a 2-atom Al cluster on monolayer MoS2, lowest form found, unreacted with the surface / r²SCAN+rVV10 (remark: this method missed its lab check) / island binding energy per atom with respect to well-separated adatoms (> 0 if bound): 0.18 eV / binding energy of one atom to the rest of the adsorbed cluster, relative to an isolated adatom (positive if bound): 0.35 eV / E/atom above the bulk metal: 2.03 eV / E$_{b}$ = (E$_{slab}$ + n E$_{atom}$ − E$_{cluster}$/slab)/n: 1.71 eV
beta-Si$_{3}$N$_{4}$ (P6$_{3}$/m, no. 176), O atom occupying a N lattice site (ON), ground-state configuration in each charge state / DFT-HSE06 (remark: not checked against measurements) / minimum eigenvalue of the elastic dipole tensor P(q = +1), electron chemical potential at the VBM (positive for a defect that expands the host): -1.9 eV / middle eigenvalue of the elastic dipole tensor, charge state +1, E$_{F}$ at the valence band maximum (positive for lattice expansion): -1.9 eV / maximum principal elastic dipole, charge +1, E$_{F}$ − E$_{VBM}$ = 0 (positive for expansion): -1.8 eV
the reaction CCHCHCHC(C)CHC* → CCHC(C)CHCCHC* + H* on Ru(10-11) / harmonic transition-state theory on RPBE//rev-vdW-DF2 / base-10 logarithm of the forward reaction rate constant in s⁻¹ at 200 °C: 4.9 / base-10 logarithm of the forward reaction rate constant in s⁻¹ at 300 °C: 6.4 / base-10 logarithm of the forward reaction rate constant in s⁻¹ at 400 °C: 7.5 / 300 °C reverse rate constant per site at unit coverages, log10(k/s⁻¹): 2.1
amorphous InGaZnO4 of low density (4.75 g/cm³), O atom (bonded to 2 In and 1 Ga; 3.90 Å from the defect) at an O vacancy holding two H (charge +2; as one H on metal and a hydroxyl; the missing O was bonded to 1 In, 1 Ga and 1 Zn; nearest metals Ga at 1.8 Å, In at 2.1 Å, Zn at 2.6 Å, Ga at 3.1 Å and Zn at 3.8 Å) / DFT-r2SCAN (remark: such values missed their lab check; a learned potential made the glass) / ¹⁷O QCC (C_Q): 5.87 MHz / EFG tensor asymmetry: 0.12
gaseous Fe(OH)(Me-amd)⁻, quartet, rearranged, anion of: (N,N'-dimethylacetamidinato)(hydroxo)iron / ωB97X-D3(BJ) / Hirshfeld charge on Fe: -0.03 e / integrated spin density on the Fe atom (Hirshfeld partitioning): 2.93
c-BAs, Al atom occupying a B lattice site (AlB) / DD-RSH-CAM / stable dopant charge state q (the only one): 0.00 e
Co(cyclo[CCHCHCHCH]) adsorbed on Co/Si-terminated CoSi(100) precovered with 15.4 Si per nm², 1.17 nm² surface supercell / rev-vdW-DF2 (remark: the surface itself rearranges) / closest Co(ads)–Si(surf) contact: 2.30 Å / closest C(ads)–Si(surf) contact: 1.93 Å / longest Co-C bond length in the adsorbate: 2.13 Å / longest C-C bond length in the adsorbate: 1.44 Å
gaseous GaMeI, name: iodo(methyl)gallium / ωB97M-V//ωB97X-D3(BJ) (remark: not checked against measurements; probably a little low, as the bonds to iodine come out too short) / vertical first electron affinity: 1.49 eV / VDE of the anion: 2.50 eV
aluminum replacing hafnium paired with a vacancy of oxygen at the 180-degree domain wall on (100) in polar orthorhombic (Pca21) HfO$_{2}$, tetragonal mode preserved across the wall, polar layers in registry, charge state +1, defect pair at (0, 0, 0) and (0.25, -0.25, 0.25) in the nonpolar parent cell, 3-fold coordinated O site, one pair per 51 Å² of wall, wall motion with O remaining inside its cation tetrahedron / HSE06 on r²SCAN+rVV10 geometries (remark: not checked against measurements; depends on the cell's width) / energy barrier for moving the defect-free domain wall over the same wall area: 0.337 eV
gas-phase reaction MoO2Cl2(CO) → MoO2Cl2 + CO / ωB97M(2)//PBE0-D3(BJ) (remark: this method missed its lab check; a ligand is only loosely held) / bond dissociation enthalpy at 298 K: 6.7 kJ/mol
gaseous NiBr2⁻, doublet, anion of: nickel dibromide / ωB97X-D3(BJ) / Hirshfeld charge on Ni: -0.09 e / net charge on each Br atom from Hirshfeld population analysis: -0.46 e / integrated spin density on the Ni atom (Hirshfeld partitioning): 0.96 / Hirshfeld N$_{α}$ − N$_{β}$ for each Br atom: 0.02
H/O/TiN(111) with a full O layer on the next-layer N sites and an H:O ratio of 1:3, H sitting on O, reaction O-H* + HfCpCl3 → O-Hf(C5H5)Cl2* + HCl (HfCpCl3 = trichloro(cyclopentadienyl)hafnium), 0.93 nm² periodic slab, gas held at 10 Pa / transition-state theory on optB88-vdW//r²SCAN+rVV10 (remark: not checked against measurements; other bonds change too) / Arrhenius activation energy for desorption of the gaseous product at 250 °C: 0.33 eV / log10 k$_{des}$ (k$_{des}$ in s⁻¹) for the gaseous product at 250 °C: 11.6
hydroxylated monoclinic HfO2(-111), with 2.3 terminal OH and 2.3 bridging OH per nm², B atom (in B2H6; bonded to 4 H) of reacted B2H6 (rearranged), coverage 0.76 per nm² / r²SCAN+rVV10 (remark: other products may be lower) / d$_{min}$(B–H): 1.19 Å / length of the longest boron–hydrogen bond: 1.29 Å / height above the topmost non-hydrogen atom of the adsorbate-free surface: 1.3 Å
SiO$_{2}$(101) (α-cristobalite) with 4.9 F nm⁻², ligand transfer F* + Ga(CH3)3 → CH3* + GaF(CH3)2, which hands CH3 to a top Si atom (originally bonded to 3 O and 1 F), surface unit cell of 1.63 nm² / rev-vdW-DF2//r²SCAN+rVV10 (remark: r2SCAN+rVV10 missed its lab check on barriers) / E(TS) − E(adsorbed state): 0.98 eV / transition-state energy vs. reactants at infinite separation: 0.66 eV / reverse barrier from the adsorbed products: 0.92 eV / E$_{a}$,overall (largest rise from any state to a later one, incl. desorption): 0.98 eV
P42/nmc tetragonal Hf$_{0.5}$Zr$_{0.5}$O$_{2}$, Al on 6.25% of cation sites, compensating O vacancies on 1.56% of O sites, -1% biaxial strain relative to the polar phase's (001) plane, lowest-energy orientation for this phase, one Hf$_{15}$Zr$_{15}$Al$_{2}$O$_{63}$ SQS cell / r²SCAN+rVV10 / crystal volume per cation-sublattice site: 32.70 Å^3 / (σ$_{xx}$ + σ$_{yy}$)/2 with z along the plane normal, tensile positive: -4.0 GPa
the reaction Al(N(CH3)2)2I* → Al(N(CH3)2)I* + N(CH3)2* on Al-terminated γ-TiAl(110) / r²SCAN+rVV10//rev-vdW-DF2 (remark: the same calculation in rev-vdW-DF2 missed its lab check; the slab's lower magnetic state isn't used) / activation energy from the adsorbed reactant: 0.85 eV / transition-state energy referenced to the vapour-phase reactant: -2.25 eV
gas-phase reaction SbCl2(SMe) → SbCl2 + SMe / r²SCAN-D4//PBE0-D3(BJ) (remark: not checked against measurements) / bond dissociation enthalpy at 298 K: 239.0 kJ/mol
CpH on Rh(111) / r²SCAN+rVV10//rev-vdW-DF2 (remark: the same calculation in rev-vdW-DF2 missed its lab check on binding energies; the slab's lower magnetic state isn't used) / Gibbs free energy change on adsorption (harmonic) at 200 °C and 10 Pa: -1.31 eV / Gibbs free energy change on adsorption (harmonic) at 300 °C and 10 Pa: -1.03 eV / Gibbs free energy change on adsorption (harmonic) at 400 °C and 10 Pa: -0.75 eV
B/P co-doped amorphous silica (3 B and 2 P per 14 Si, Si$_{28}$B$_{6}$P$_{4}$O$_{75}$ supercell), reaction B-O + NH3 → B-NH2 + H-O of one molecule with one B-O bond, initial state with the molecule next to a single representative bond, d(B–O) = 1.36 Å, ∠B–O–Si = 127°, attacked B bonded to 3 O, leaving O to 1 B + 1 Si / r²SCAN+rVV10 (remark: the glass is a bond-switching model) / internuclear distance r between the attacked boron and the leaving oxygen: 1.43 Å / distance of the molecule's nitrogen atom from the attacked boron atom: 1.68 Å / distance of the transferred hydrogen atom from the molecule's nitrogen atom: 1.03 Å / d(O_leaving–H_transferred): 2.61 Å
the gas-phase silylation Pt(acac)2 + SiH4 → Pt(SiH3)(acac) + Hacac, Hacac: acetylacetone (enol), acac: acetylacetonate / r²SCAN-D4//ωB97X-D3(BJ) (remark: not checked against measurements; a far lower saddle may exist) / relative enthalpy ΔH of the singlet TS in step 1 of 2 at 298 K (separated reactants as zero): 101.8 kJ/mol
HfZrO$_{4}$ (Pc, no. 7), C atom occupying an O lattice site (CO), ordered phase of the alloy, minimum-energy defect configuration at each q / DFT-HSE06 (remark: the supercell may bias an open shell's anisotropy; not checked against measurements) / minimum eigenvalue of the elastic dipole tensor P(q = +3), electron chemical potential at the VBM (positive for a defect that expands the host): 6.3 eV / middle eigenvalue of the elastic dipole tensor, charge state +3, E$_{F}$ at the valence band maximum (positive for lattice expansion): 8.9 eV / maximum principal elastic dipole, charge +3, E$_{F}$ − E$_{VBM}$ = 0 (positive for expansion): 15.9 eV
a (111) superlattice of perovskite SrTiO3 and SrHfO3, 3 and 1 cation planes in turn, stress-free, space group P-1, pseudocubic axes a ≤ b ≤ c / r²SCAN+rVV10 (remark: this method missed its lab check; omits the quantum motion that keeps real SrTiO3 non-polar) / soft phonon frequency for polarization along a: 99 cm-1 / ω$_{soft}$ (E ∥ b): 78 cm-1 / soft-mode frequency along the c axis: 78 cm-1 / a-axis soft-mode contribution normalized to the a-axis ionic dielectric constant: 0.36 / Δε$_{soft}$/ε$_{ion}$ along b: 0.57 / relative weight of the soft mode in the phonon part of the permittivity (E ∥ c): 0.11
12.5 cat.% La + 6.25 cat.% Ge co-doped tetragonal Hf$_{0.5}$Zr$_{0.5}$O$_{2}$ (P42/nmc) with compensating O vacancies on 3.12% of O sites, 0 GPa, Hf$_{13}$Zr$_{13}$La$_{4}$Ge$_{2}$O$_{62}$ quasirandom supercell, single configuration / DFT (LDA) (remark: the same calculation in r2SCAN+rVV10 missed its lab check; the tetragonal cell is distorted, and is tetragonal only on average) / ΔE relative to the polar Pca2_1 phase: -39.2 meV per formula unit
a free-standing (010) film of 6 cation layers cut from monoclinic (P21/c) ZrO2, with 1 × (3 O replaced by 2 N) on each face per 27 Å² cell / one-shot HSE06 on r²SCAN+rVV10 orbitals and geometries (remark: this method missed its lab check; the k-mesh can miss a band edge) / bulk-referenced ionization potential (average of the two surfaces): 8.81 eV